DFT results

r2SCAN predicts that Mo2PdPt3 (space group Pmm2, no. 25) has an interband ε2 (0.5 eV) of 44, an interband ε2 (0.75 eV) of 45, an interband ε2 (1 eV) of 53, an interband ε2 (1.25 eV) of 42, an interband ε2 (1.5 eV) of 35 and an interband ε2 (2 eV) of 36.
r2SCAN predicts that Rb3Na2CeF9 (space group P-3m1) has a volume of 17.9 Å³ per atom.
r2SCAN predicts that ZrIr5 (space group Cmmm) has a field gradient Vzz (Zr) of 2.19 ×10²¹ V/m², a field gradient's asymmetry (Zr) of 0.04, a quadrupole coupling size (Zr) of 9.31 MHz and a highest NQR line (Zr) of 2.79 MHz.
r2SCAN gives ScAg3Au (space group Cm, no. 8) a bulk modulus of 112 GPa.